Computed values

According to r2SCAN, diffusion of the pair of substitutional Cl and a vacancy on Al sites along the Σ5 (310)[001] symmetric tilt grain boundary in L12 Al3Sc (remark: not checked against measurements) has a segregation energy from the same defect in bulk Al3Sc (negative if bound) of -2.47 eV.